Computed values

Q: What does rev-vdW-DF2//r2SCAN+rVV10 give for the reaction O-H* + Ru(acac)2(CO)2 → O-Ru(acac)(CO)2* + Hacac (Ru(acac)2(CO)2 = bis(acetylacetonato)dicarbonylruthenium) at a full inhibitor layer of acetic acid (bound by AcOH + OH* → C2H3O2* + H2O; 3.4 per nm²) on a-SiO₂ (4.1 OH/nm²) (in-plane cell area 1.45 nm²) (remark: not checked against measurements; from a constrained structure, not a true saddle; one patch of a glass that a learned potential made; other bonds change too; the slab has a lower form)?
A: The transition-state energy relative to the separated reactants is 1.38 eV and the shift of the transition-state energy by the inhibitor, inhibited less uninhibited surface, each at its best site is 1.51 eV.

Task: estimate the rev-vdW-DF2//r2SCAN+rVV10 result for the reaction N-H* + Ru(EtCp)(NC4H4) → N-Ru(EtCp)* + pyrrole (Ru(EtCp)(NC4H4) = (ethylcyclopentadienyl)(pyrrolyl)ruthenium) at a full inhibitor layer of acetic acid (bound by AcOH + NH2* → C2H3O2* + NH3; 4.3 per nm²), less one molecule per cell, on amorphous Si₃N₄ with 4.3×10¹⁴ cm⁻² NH₂ and 4.3×10¹⁴ cm⁻² NH (in-plane cell area 1.16 nm²) (remark: not checked against measurements; its edge-sharing tetrahedra may be unusually reactive; one patch of a glass that a learned potential made; the slab has a lower form).
Answer: transition-state energy relative to the separated reactants 1.20 eV, activation barrier from the adsorbed state 2.10 eV, shift of the transition-state energy by the inhibitor, inhibited less uninhibited surface, each at its best site 0.89 eV, reaction energy with the products still adsorbed, referenced to the separated reactants 1.10 eV and net reaction energy with reactants and products at infinite separation 2.05 eV